Computed values

According to rev-vdW-DF2//r2SCAN+rVV10, (benzene)(1,3-cyclohexadiene)ruthenium adsorbed on a full inhibitor layer of aniline (bound by aniline → C6H6N* + ½ H2; 5.4 per nm²), less one molecule per cell, on clean (111) surface of copper (lateral cell area: 1.48 nm²) (remark: not checked against measurements) has a molecular adsorption energy (negative if bound) of -0.59 eV.